Calculated properties

| Crystal | Space group | Theory | Result |
|---|---|---|---|
| Co3Fe4NiPt4 | #44 | EAM (force field) | highest Γ-point phonon frequency of the simulation cell 323.6 cm^-1; enthalpy of mixing ΔH_mix from the P63/mmc end members FeCoPt and FeNiPt -0.065 meV per atom |
| Co3Fe2Si3 | #38 | DFT (PBEsol) | highest Γ-point phonon frequency of the simulation cell 462.5 cm^-1 |
| NbO8TaTiV | #25 | MACE-MPA-0 (machine-learned potential) | highest Γ-point phonon frequency of the simulation cell 809.4 cm^-1 |
| BaSrZn2O4 | Amm2 | SevenNet-0 (machine-learned potential) | highest Γ-point phonon frequency of the simulation cell 596.9 cm^-1 |